Computed values

We ran HSE on P incorporated on the C sublattice in B4C [No. 8] (at the 2a Wyckoff position with 6 B nearest neighbours, average distance 1.74 Å) and found that its minimum P–B interatomic distance in charge state +1 is 1.82 Å, its P displacement from the ideal lattice site, charge state +1 is 0.13 Å, its minimum P–B interatomic distance in charge state -1 is 1.80 Å and its P displacement from the ideal lattice site, charge state -1 is 0.52 Å. When P on N's site in BN [F-43m] is calculated with DD-RSH-CAM, the minimum P–B interatomic distance in charge state +1 is 1.77 Å, the P displacement from the ideal lattice site, charge state +1 is 0.04 Å, the minimum P–B interatomic distance in charge state 0 is 1.77 Å and the P displacement from the ideal lattice site, charge state 0 is 0.00 Å.